Simulation summary

crystal; symmetry; theory; electron band mass [m0]
Hf3Ge3N8; R3; PBE; 0.32